PET-OMat-S (machine-learned potential) gives Nb4TaTi3Si4 (C2/m) a formation energy of -0.59 eV/atom.
r²SCAN gives In4PNSb2 (Amm2) a formation energy of 0.00 eV/atom.
rev-vdW-DF2 gives Mg5PdSn (P4/mmm) a formation energy of -0.27 eV/atom.
AM05 gives Sc2IrNi3 (R-3m) a formation energy of -0.61 eV/atom.
vdW-DF3-opt2 gives Y5N4 (R-3m) a formation energy of -1.75 eV/atom.
SevenNet-l3i5 (machine-learned potential) predicts that Zn2Si2P3Sb (C2) has a formation energy of -0.22 eV/atom.
WC predicts that BaPd2P4 (I4/mmm) has a formation energy of -0.72 eV/atom.
LDA predicts that TaNi6Si4 (P-6m2) has a formation energy of -0.61 eV/atom.
HSE06 gives Zn2Cd2SSe2Te (Cm) a formation energy of -0.75 eV/atom.
TM predicts that MgHf2O5 (Cmcm) has a formation energy of -3.38 eV/atom.
LAK predicts that Y2PdZnAl4 (Amm2) (remark: doubtful: it includes the strain energy of another functional's geometry) has a formation energy of -0.60 eV/atom.
PBEsol predicts that lutetium tantalate (LuTaO4) (Cmc21) has a formation energy of -3.19 eV/atom.
vdW-DF2 predicts that Cd2SnPbGe2P2As2 (P1) has a formation energy of 0.00 eV/atom.
SevenNet-0 (machine-learned potential) predicts that chalcopyrite copper aluminum diselenide has a formation energy of -0.65 eV/atom.
PET-OMAD-S (machine-learned potential) predicts that CdHgZn2Se4 (P3m1) has a formation energy of -0.50 eV/atom.
LDA gives Sr2Cu (I4/mmm) a formation energy of 0.04 eV/atom.